Calculated properties

At the PBEsol level, the Sc4FeCo3(100) surface (I4/mmm) (4.3 Å film) shows a workfunction of 3.30 eV. According to HSE06, V substituting for Nb (next to 4 C and 1 N) in Zr2Nb2CN (P4mm) (1 in 8) has a density of electronic states g(E) within roughly 0.4 eV on either side of the Fermi level of 0.437 states/eV per atom. According to SOGGA, the CoNi2Zn(100) surface (I4/mmm) (5.3 Å film) (remark: doubtful: it includes the strain energy of another functional's geometry) has a surface formation energy of 2.45 J/m^2. According to r2SCAN, the neutral Tl vacancy (V_Tl) (site 2 of 2) in RbLaTl2I6 (R3) (30-atom cell) has an average outward breathing displacement of the defect's nearest neighbours of 0.061 angstrom and a greatest distance moved by any host atom of 0.218 angstrom. According to r2SCAN+rVV10, Hg incorporated on the Ga sublattice (Hg_Ga) in L12 Fe3Ga (25% Hg) has a density of electronic states g(E) within roughly 0.4 eV on either side of the Fermi level of 0.568 states/eV per atom, a spin polarisation near the Fermi level of -51.50 %, a net spin magnetic moment per cell of 29.96 μB and a highest spin magnetic moment among all atomic sites of 2.656 μB. At the BLYP+D3(BJ) level, the (110) surface of Rb2MgCdF6 (Fm-3m) (11.9 Å film) shows an ionization energy of 6.52 eV. At the SevenNet-0 (machine-learned potential) level, Au5Cu4 (I4/mmm) shows an isotropic shear modulus μ (Hill approximation) of 19.60 GPa, a VRH Young's modulus of 56.19 GPa, a C11 of 159.3 GPa, a C12 of 130.3 GPa, a C13 of 134.6 GPa and a C33 of 150.9 GPa. At the HSE06 level, a neutral P-on-As antisite (P_As) (site 1 of 3) in Al6PAs3Sb2 (Pm) (24-atom cell, from the pure elements) (remark: doubtful: it includes the strain energy of another functional's geometry) shows a formation enthalpy of -0.07 eV.